First-principles data

According to scalar-relativistic r²SCAN, an isolated pair of neutral Ne and Ru atoms (lowest electronic state found) has a gap from the lowest to the next electron configuration found with the atoms 0.2 Å apart of 0.77 eV, a gap from the lowest to the next electron configuration found with the atoms 0.25 Å apart of 0.72 eV, a gap from the lowest to the next electron configuration found with the atoms 0.3 Å apart of 0.09 eV, a gap from the lowest to the next electron configuration found with the atoms 0.35 Å apart of 0.30 eV, a gap from the lowest to the next electron configuration found with the atoms 0.45 Å apart of 0.95 eV and a gap from the lowest to the next electron configuration found with the atoms 0.8 Å apart of 0.84 eV. At the scalar-relativistic r²SCAN level, the isolated neutral Rb–La diatomic system (lowest-energy electronic solution found) shows a gap from the lowest to the next electron configuration found with the atoms 1.8 Å apart of 0.05 eV, a gap from the lowest to the next electron configuration found with the atoms 2 Å apart of 0.04 eV, a gap from the lowest to the next electron configuration found with the atoms 2.2 Å apart of 0.12 eV, a gap from the lowest to the next electron configuration found with the atoms 2.4 Å apart of 0.07 eV, a gap from the lowest to the next electron configuration found with the atoms 2.6 Å apart of 0.05 eV and a gap from the lowest to the next electron configuration found with the atoms 2.8 Å apart of 0.07 eV. According to scalar-relativistic r²SCAN, the isolated neutral Ca–Tl diatomic system (lowest-energy electronic solution found) has a gap from the lowest to the next electron configuration found with the atoms 0.3 Å apart of 0.57 eV, a gap from the lowest to the next electron configuration found with the atoms 0.35 Å apart of 0.55 eV, a gap from the lowest to the next electron configuration found with the atoms 0.45 Å apart of 0.43 eV, a gap from the lowest to the next electron configuration found with the atoms 0.5 Å apart of 0.12 eV, a gap from the lowest to the next electron configuration found with the atoms 0.6 Å apart of 0.64 eV and a gap from the lowest to the next electron configuration found with the atoms 0.8 Å apart of 0.78 eV. At the scalar-relativistic r²SCAN level, the isolated neutral W–Tl diatomic system (lowest-energy electronic solution found) shows a gap from the lowest to the next electron configuration found with the atoms 1.8 Å apart of 0.33 eV, a gap from the lowest to the next electron configuration found with the atoms 2 Å apart of 0.37 eV, a gap from the lowest to the next electron configuration found with the atoms 2.2 Å apart of 0.10 eV, a gap from the lowest to the next electron configuration found with the atoms 2.4 Å apart of 0.28 eV and a gap from the lowest to the next electron configuration found with the atoms 2.6 Å apart of 0.55 eV. At the scalar-relativistic r²SCAN level, the isolated neutral Fe–W diatomic system (lowest-energy electronic solution found) shows a gap from the lowest to the next electron configuration found with the atoms 1.4 Å apart of 0.14 eV, a gap from the lowest to the next electron configuration found with the atoms 1.5 Å apart of 0.16 eV, a gap from the lowest to the next electron configuration found with the atoms 1.6 Å apart of 0.18 eV, a gap from the lowest to the next electron configuration found with the atoms 1.8 Å apart of 0.33 eV and a gap from the lowest to the next electron configuration found with the atoms 2 Å apart of 0.51 eV. According to scalar-relativistic r²SCAN, an isolated pair of neutral Li and Hg atoms (lowest electronic state found) has a gap from the lowest to the next electron configuration found with the atoms 0.125 Å apart of 0.97 eV, a gap from the lowest to the next electron configuration found with the atoms 0.15 Å apart of 0.81 eV, a gap from the lowest to the next electron configuration found with the atoms 0.2 Å apart of 0.70 eV, a gap from the lowest to the next electron configuration found with the atoms 0.25 Å apart of 0.60 eV, a gap from the lowest to the next electron configuration found with the atoms 0.3 Å apart of 0.31 eV and a gap from the lowest to the next electron configuration found with the atoms 0.35 Å apart of 0.07 eV. At the scalar-relativistic r²SCAN level, an isolated pair of neutral Li and Pd atoms (lowest electronic state found) shows a gap from the lowest to the next electron configuration found with the atoms 0.1 Å apart of 0.35 eV, a gap from the lowest to the next electron configuration found with the atoms 0.125 Å apart of 0.41 eV, a gap from the lowest to the next electron configuration found with the atoms 0.15 Å apart of 0.44 eV, a gap from the lowest to the next electron configuration found with the atoms 0.2 Å apart of 0.50 eV and a gap from the lowest to the next electron configuration found with the atoms 0.25 Å apart of 0.75 eV. According to scalar-relativistic r²SCAN, an isolated pair of neutral Mn and Cd atoms (lowest electronic state found) has a gap from the lowest to the next electron configuration found with the atoms 1.6 Å apart of 0.34 eV, a gap from the lowest to the next electron configuration found with the atoms 1.8 Å apart of 0.48 eV, a gap from the lowest to the next electron configuration found with the atoms 2 Å apart of 0.33 eV, a gap from the lowest to the next electron configuration found with the atoms 2.2 Å apart of 0.13 eV, a gap from the lowest to the next electron configuration found with the atoms 2.4 Å apart of 0.10 eV and a gap from the lowest to the next electron configuration found with the atoms 2.6 Å apart of 0.34 eV. At the scalar-relativistic r²SCAN level, the isolated neutral Cr–Nb diatomic system (lowest-energy electronic solution found) shows a gap from the lowest to the next electron configuration found with the atoms 0.4 Å apart of 0.02 eV, a gap from the lowest to the next electron configuration found with the atoms 0.5 Å apart of 0.89 eV, a gap from the lowest to the next electron configuration found with the atoms 0.6 Å apart of 0.06 eV, a gap from the lowest to the next electron configuration found with the atoms 1.6 Å apart of 0.40 eV, a gap from the lowest to the next electron configuration found with the atoms 1.8 Å apart of 0.24 eV and a gap from the lowest to the next electron configuration found with the atoms 2 Å apart of 0.61 eV. At the scalar-relativistic r²SCAN level, an isolated pair of neutral Tc and Hf atoms (lowest electronic state found) shows a gap from the lowest to the next electron configuration found with the atoms 0.35 Å apart of 0.02 eV, a gap from the lowest to the next electron configuration found with the atoms 0.4 Å apart of 0.82 eV, a gap from the lowest to the next electron configuration found with the atoms 0.45 Å apart of 0.24 eV, a gap from the lowest to the next electron configuration found with the atoms 0.5 Å apart of 0.08 eV, a gap from the lowest to the next electron configuration found with the atoms 0.6 Å apart of 0.02 eV and a gap from the lowest to the next electron configuration found with the atoms 0.7 Å apart of 0.17 eV. At the scalar-relativistic r²SCAN level, an isolated pair of neutral Sn and Hf atoms (lowest electronic state found) shows a gap from the lowest to the next electron configuration found with the atoms 0.4 Å apart of 0.16 eV, a gap from the lowest to the next electron configuration found with the atoms 0.45 Å apart of 0.02 eV, a gap from the lowest to the next electron configuration found with the atoms 0.5 Å apart of 0.32 eV, a gap from the lowest to the next electron configuration found with the atoms 0.6 Å apart of 0.17 eV, a gap from the lowest to the next electron configuration found with the atoms 0.7 Å apart of 0.42 eV and a gap from the lowest to the next electron configuration found with the atoms 0.9 Å apart of 0.01 eV. At the scalar-relativistic r²SCAN level, the isolated neutral Cr–Ni diatomic system (lowest-energy electronic solution found) shows a gap from the lowest to the next electron configuration found with the atoms 0.9 Å apart of 0.03 eV, a gap from the lowest to the next electron configuration found with the atoms 1 Å apart of 0.03 eV, a gap from the lowest to the next electron configuration found with the atoms 1.1 Å apart of 0.01 eV, a gap from the lowest to the next electron configuration found with the atoms 1.2 Å apart of 0.15 eV, a gap from the lowest to the next electron configuration found with the atoms 1.3 Å apart of 0.23 eV and a gap from the lowest to the next electron configuration found with the atoms 1.4 Å apart of 0.27 eV.